Calculated properties

According to HSE06 ΔSCF on r2SCAN+rVV10 geometries, a surface Zr atom (bonded to 6 O, and to O of the adsorbate; 1.6 Å below the adsorbate-free surface's top heavy atom; one of 2 alike) beside intact adsorbed Si(OEt)4 on hydroxylated monoclinic ZrO2(-111), with 4.5 bridging OH per nm² (coverage 0.75 per nm²) (remark: its lab check passed, but had no case like this; a bond of the surface opens; less sure for a transition metal in a compound) has a core-level Zr 3d5/2 binding-energy shift (relative to the substrate's own line) of 0.13 eV.